{"compound": "tetragonal Ti₇Cu", "space_group": "I4/mmm", "method": "PET-OMat-S (machine-learned potential)", "V/N [Å³/atom]": 17}
{"compound": "trigonal Ag₄CuIn₃", "space_group": "P3m1", "system": "(112̄0) biaxial strain, ε = +0.8%", "method": "DFT-r2SCAN", "V/N [Å³/atom]": 19}
{"compound": "orthorhombic V₅Si", "space_group": "Cmmm", "system": "(001) biaxial strain, ε = +1%", "method": "PET-MAD-S 1.6 (machine-learned potential)", "V/N [Å³/atom]": 13}
{"compound": "monoclinic Ga₄AlSb₅", "space_group": "Cm", "system": "uniaxial [0001] strain of +1.5%", "method": "PET-MAD-S 1.6 (machine-learned potential)", "V/N [Å³/atom]": 29}